Q: What does r²SCAN give for TiNb$_{3}$ [Fm-3m, No. 225]?
A: The absorptive part of the interband relative permittivity at 3 eV is 18 and the absorptive part of the interband relative permittivity at 5 eV is 13.